| crystal | symmetry | case | method | q_Bader(I) [e] | I Bader volume [Å3] |
|---|---|---|---|---|---|
| TiAl3 (titanium trialuminide) | I4/mmm, #139 | I hopping between interstitial positions, at rest I takes a site of Al and pushes that atom out, at the highest saddle for diffusion in three dimensions, I next to 5 Al and 4 Ti, host Al displaced off the lattice sites | r2SCAN meta-GGA | -1.70 | 27.0 |